First-principles data

Formula; Symmetry; Case; Theory; Remark; Result
amorphous oxide of Ga and Zn in the atomic ratio 1:5; -; "Zn atom (bonded to 4 O; 2.99 Å from the defect) at an O vacancy (charge +2; the missing O was bonded to 1 Ga and 2 Zn; nearest metals Zn at 2.0 Å, Zn at 2.7 Å, Ga at 2.7 Å, Zn at 2.8 Å and Zn at 3.0 Å)"; r²SCAN; "such values missed their lab check; a learned potential made the glass; includes a lasting rearrangement of the glass; the sign means little, as η is near 1"; "C_Q (e²qQ/h) of ⁶⁷Zn -11.0 MHz; asymmetry parameter of the nuclear quadrupole interaction 0.91"
gaseous InMe2(iPr-amd); -; name: (N,N'-diisopropylacetamidinato)dimethylindium; binary-encounter-Bethe (BEB) theory on Hartree-Fock orbitals with an ωB97M-V threshold; this method missed its lab check; peak value of the total electron ionisation cross-section Q_ion 34.1 Å²
ruthenium metal; P6_3/mmc, hexagonal; unsupported 2.99-nm-thick nanosheet with (0001) faces, made, 14 layers of atoms, upper face decorated with ordered hydrogen adatoms at an areal density of 7.9 nm⁻²; RPBE on rescaled r2SCAN geometries; -; density of states at the Fermi energy per conductor atom 1.01 states/(eV atom)
GeSe glass; -; reaction Ge-Se + HCl → Ge-Cl + H-Se of one molecule with one Ge-Se bond, one site chosen for a low-lying TS, d(Ge–Se) = 2.55 Å, ∠Ge–Se–Ge = 107°, 2 Se on the attacked Ge, 2 Ge on the leaving Se; transition-state theory on r2SCAN+rVV10; "not checked against measurements; a learned potential made the glass; the attacked bond doesn't fully break; no tunnelling or back reaction"; log10 of the attempt frequency in s⁻¹ at 900 °C, including the zero-point energy factor 12.9
AlSb; F-43m; in tension along [100], other stresses relaxed; r²SCAN; -; "transverse strain along [010] at 15% tensile strain -3.6 %; transverse strain along [010] at 17.5% tensile strain -3.9 %; transverse strain along [010] at 20% tensile strain -4.2 %; transverse strain along [010] at 22.5% tensile strain -4.5 %; transverse strain along [010] at 25% tensile strain -4.8 %; transverse strain along [010] at 27.5% tensile strain -5.1 %"
Ru2Al3; I4/mmm, tetragonal; Os2Al3 structure, sheared on the (010) plane in the [100] direction, all other stresses zero; RPBE; -; shear component of the Cauchy stress at an imposed shear strain of 21% 19.6 GPa
β-Si3N4(0001) with NH2 at 6.0 × 10¹⁴ cm⁻² and NH at 6.0 × 10¹⁴ cm⁻²; -; "reaction N-AlMe(OiPr)* + N2H4 → N-Al(OiPr)(NHNH2)* + CH4 (co-reactant's ligand exchange; following N-H* + AlMe2(OiPr) → N-AlMe(OiPr)* + CH4; the grafted Al is bonded to one N and two NH2 of the surface), simulation box cross-sectional area: 1.50 nm2"; RPBE//r2SCAN+rVV10; "r2SCAN+rVV10 missed its lab check on barriers; a lower path may exist"; "largest minimum-to-saddle energy rise 1.56 eV; TS energy relative to isolated reactants 0.82 eV; reverse barrier, largest rise from a minimum to a saddle 2.04 eV"
gas-phase reaction Al(CH3)3 + B(OH)(OSiH3)2 → Al(OB(OSiH3)2)(CH3)2 + CH4; -; "second reactant: a molecular model of boron's hydroxyl; surface modeled: silica"; ωB97X-D3(BJ); the new group bends back onto the metal, which a surface may not allow; ΣZPE(products) − ΣZPE(reactants) 0.9 kJ mol⁻¹
a 3-atom Co cluster on bare α-MoO3(010); -; lowest form found, unreacted with the surface; PBEsol; the same calculation in r2SCAN+rVV10 missed its lab check; "formation energy per atom relative to the bulk metal 1.19 eV; average binding energy per atom of the supported cluster, free-atom reference (positive = bound) 4.63 eV"
clean anatase-phase TiO2 (101); -; band of the antisymmetric Mo-O stretch of O bonded to Mo and Ti (one mode per cell) at the reacting site after the step MoO2Cl* → MoO2* + Cl* (earlier: MoO2Cl2 dissociates at its bond to Cl), computational cell 1.2 nm² in area; rev-vdW-DF2; "not checked against measurements; the product may have lower forms"; IR intensity per cell with the field normal to the surface 1.7 km/mol
amorphous oxide of Ga and Zn in the atomic ratio 1:2; -; "Ga atom (neighbours O at 1.83, 1.84, 1.89 and 1.91 Å; nearest metal Zn at 3.09 Å; 4.34 Å from the defect) at an O vacancy with one H 2.1 Å away (charge 0; as H on metal; the missing O was bonded to 1 Ga and 3 Zn; the metals nearest to the vacant site are Ga at 1.7 Å, Zn at 2.1 Å, Zn at 2.4 Å, Zn at 2.4 Å and Zn at 3.3 Å)"; r²SCAN; "not checked against measurements; a learned potential made the glass; it may ionize in a larger cell; this method's Ga and In couplings were 30 to 70% too small in two measured radicals; the isotropic part lacks core polarization; this form is never the stable one in HSE06"; "a_iso for ⁶⁹Ga 130 MHz; ⁶⁹Ga principal HFCC (smallest in magnitude) 127 MHz; intermediate-magnitude principal component of the gallium-69 hyperfine interaction 127 MHz; largest-magnitude principal value of the ⁶⁹Ga hyperfine tensor 137 MHz"
amorphous oxide of In and Ga in the atomic ratio 2:1; -; "In atom (bonded to 6 O; 3.94 Å from the defect) at two interstitial H from a split H2 (charge 0; as one H on metal and a hydroxyl; the metals nearest to either H are In at 1.8 Å, Ga at 2.6 Å, In at 2.7 Å, In at 2.7 Å and In at 2.8 Å)"; HSE06 on r2SCAN geometries; "such values missed their lab check, which had only other elements; a learned potential made the glass"; ¹¹⁵In quadrupolar coupling constant C_Q 250 MHz
an antiparallel bilayer of CdCl2 in AbC AcB stacking; -; sites lettered from the bottom, anions in capitals; rev-vdW-DF2 with spin-orbit coupling; not checked against measurements; electrostatic potential offset Δφ of the upper layer relative to the lower (averaged over atomic positions) -6.7 mV
tungsten disilicide; I4/mmm, tetragonal; P at a vacancy trap on the W sublattice, 7 Si and 1 W around the phosphorus atom; r2SCAN+rVV10 on rescaled r2SCAN geometries; not checked against measurements; "Eb of interstitial P to the vacancy (no ZPE, Eb > 0 for attraction) 4.52 eV; zero-point-corrected vacancy binding energy E_bind of interstitial P (ZPE from r2SCAN, positive when binding is favorable) 4.55 eV"
adsorbate-free Pt (111) facet; -; "surface Pt atom (bonded to 9 Pt, and to C of the adsorbate; 0.2 Å above the adsorbate-free surface's top heavy atom) beside the adsorbed product of the step GaMe3 → GaMe2* + Me*, surface coverage 0.94 nm⁻²"; PBEsol ΔSCF on r2SCAN+rVV10 geometries; "its lab check passed, but had no case like this; the program warned about the relaxation's electronic state; the product may have lower forms"; "Pt 4f7/2 BE (vs. EF, one-point calibration to experiment) 71.40 eV; Pt 4f7/2 binding energy shift relative to the substrate peak 0.34 eV"
θ-Al2O3; C2/m; Hf on Al's site next to Si on Al's site, charge +1, spin 1/2, on the Al site with 4 O at a mean 1.77 Å and the Al site with 6 O at a mean 1.93 Å, about Cs symmetry, nucleus: Al with 6 O at 1.81 to 2.00 Å, 3.05 Å from the atom with the most spin, mean of 2 alike; DD-PBE0 on HSE06 geometries; this charge is never the stable one; "²⁷Al CQ -5.18 MHz; Voronoi spin population of the atom 0.010 electrons"